DFT results

Formula; Space group; System; Theory; Result
orthorhombic Ti2Si3C5; Imm2; -; DFT-HSE06; "calculated largest energy gap near the Fermi level 1.608 eV; calculated HOMO-LUMO energy gap ΔEHL 1.608 eV"
InGaAl2N4; Amm2; As substituting for N (next to 2 Al and 2 Ga), 1 in 32; DFT-r2SCAN; "calculated largest energy gap near the Fermi level 1.881 eV; calculated HOMO-LUMO energy gap ΔEHL 1.881 eV"
monoclinic LaYFe2CGe2; Cm; (010) slab, t_film = 6.0 Å; DFT-HSE06; "density of states N(E) averaged over approximately EF ± 0.2 eV 0.327 states/eV per atom; near-EF spin polarization 38.84 %; largest single-site spin moment (m_max) 2.349 Bohr magnetons"
triclinic Ga3AlN2P2; P1; neutral Al_P defect (site 3 of 4), calculated in a cell of 32 atoms; r²SCAN+SOC; calculated HOMO-LUMO energy gap ΔEHL 0.000 eV